We ran rev-vdW-DF2//r²SCAN+rVV10 on the reaction InMe3 → InMe2* + Me* (dissociative adsorption) on clean (001) facet of monoclinic WO₃ (surface supercell of 1.08 nm²) (remark: r2SCAN+rVV10 missed its lab check on barriers; a higher saddle may lie on the way; a lower path may exist; the saddle covers only a later part of the step; the saddle covers only part of the step) and found that its reverse activation energy is 0.00 eV.
We ran TASK on r²SCAN geometries on Zn₂SnO₄ (P₄₁₂₂) with 12.5% Ce substitution for Zn (3.1×10²¹ cm⁻³) (periodically repeated neutral dopants, site with 4 O neighbors, r2SCAN lattice constants of the pristine host, no SOC) (remark: not checked against measurements) and found that its εF − εc for the undoped host with a jellium background at matched electron concentration is 1.843 eV.
When the etch step (*O)SiF2(CH3) + HF(g) + H2O(g) → *OH + H2O(g) + SiF3(CH3)(g) (HF breaking the last Si-O back bond, with H2O as the proton's relay) on α-cristobalite SiO₂(101) surface with 4.9 single silanols/nm² (in-plane cell area of 1.63 nm²) is calculated with r²SCAN+rVV10, the ΔE_ZPE, adsorbed reactant to TS is 0.01 eV, the zero-point vibrational energy (ZPVE) contribution to the transition state energy relative to isolated reactants is 0.20 eV, the ZPE correction to the coadsorption energy of both molecules before reaction is 0.19 eV and the ZPVE term in ΔEr (sep. reactants → sep. products) is 0.06 eV.
When V_O close to the interface in GeO₂/Ge(001) model 2 (1.5 Å into the Ge from interface 1, total charge 0, reaction: Ge-Ge + H2O → Ge-OH + H-Ge) is calculated with DFT-r2SCAN (remark: one path at one site in one model; not checked against measurements), the ΔE‡ (forward) is 2.12 eV.
When an O atom (bonded to 1 In, 1 Ga and 2 Zn at 1.86 to 2.26 Å) in a-InGaZnO (In:Ga:Zn = 1:3:2) (pristine, quenched model 8) is calculated with DFT-r2SCAN (remark: such values missed their lab check; a learned potential made the glass), the ¹⁷O quadrupolar coupling constant C_Q is -2.57 MHz and the η (EFG) is 0.63.
When the reaction Al(hfac)(CH3)2* → Al(CH3)2* + hfac* on Al/Cu-terminated θ-CuAl2(101) (hfac: hexafluoroacetylacetonate) is calculated with harmonic transition-state theory on optB88-vdW//rev-vdW-DF2 (remark: the same calculation in rev-vdW-DF2 missed its lab check on barriers; the surface itself rearranges; no saddle, and the path may rise further), the log10(k_rev/s⁻¹) at 300 °C, per site at unit coverages is 11.6.
When a single Cr adatom at a densely packed step edge of Au(100) is calculated with r²SCAN+rVV10 (remark: this method missed its lab check on barriers), the hop barrier on the terrace at the top of the step is 0.686 eV, the hopping activation energy along the base of the step is 0.425 eV, the step-edge crossing barrier for a downward hop, referenced to the adatom at the upper edge is 0.898 eV, the step-edge (Ehrlich–Schwoebel) barrier for interlayer hopping, descent saddle minus terrace saddle is 0.250 eV, the step-edge exchange barrier for downward transport, referenced to the adatom at the upper edge is 0.361 eV and the Ehrlich–Schwoebel barrier for exchange (step-descent saddle energy minus terrace saddle energy) is -0.287 eV.
When Si₃H₈* → SiH₃SiH₂SiH₂* + H* on Ru/Si-terminated CsCl-type RuSi(110) with 12.3 O/nm² preadsorbed (A = 0.97 nm²) is calculated with harmonic transition-state theory on RPBE//rev-vdW-DF2 (remark: the surface itself rearranges; an adsorbed state may be short-lived; the layer rearranges into a lower form than its reference; the layer has a lower arrangement that the search missed; counts from the reactant's rearranged layer; the search may have missed a lower arrangement of the layer; may include a further rebuilding of the surface), the log10(k_rev/s⁻¹) at 300 °C, per site at unit coverages is 6.5.
We ran r²SCAN on HSE06 geometries on an osmium-for-titanium substitution (OsTi) in rutile (titanium(IV) oxide) (charge +1, spin 3/2, about D2h symmetry, nucleus: O with 3 Ti at 1.89 to 2.01 Å, 4.61 Å from the atom with the most spin, mean of 4 alike) (remark: in a test radical the isotropic part was over 25% off the all-electron value) and found that its isotropic ¹⁷O HFCC is -0.28 MHz and its A_dip(¹⁷O) (A∥ = A_iso + 2A_dip) is -0.20 MHz.
When Y-doped monoclinic ZrO₂ (P21/c) with Y on 12.5% of cation sites and charge-compensating vacancies on 3.12% of O sites (lattice-matched to the polar phase's (001) plane under -2% biaxial strain, own minimum-energy orientation, cation disorder from a single Zr₂₈Y₄O₆₂ SQS) is calculated with r²SCAN+rVV10 (remark: not checked against measurements; a more distorted form of the stress-free polar phase is lower), the film energy relative to the polar orthorhombic phase (Pca2_1) film is -18.9 meV per formula unit.
When an ordered monolayer of the phosphonic acid C12H24F3O3P (R-PO(OH)2 → RPO3H* + ½ H2, R = 12,12,12-trifluorododecyl) on unfunctionalized NiAl(110) (Γ = 3.46 molecules nm⁻², 2/cell) is calculated with optB88-vdW on rev-vdW-DF2 geometries (remark: this kind of calculation missed its lab check; such changes were mostly too negative; noisy by about 0.05 eV), the work function shift ΔΦ on coating is -0.54 eV.
When Br-covered Ir(100) at a coverage of 6.8 Br atoms/nm², starting from the clean surface (cell area 1.18 nm²) is calculated with r²SCAN+rVV10 (remark: this method missed its lab check on level shifts), the work function Φ is 5.09 eV and the change in surface work function compared with the surface before modification is -0.65 eV.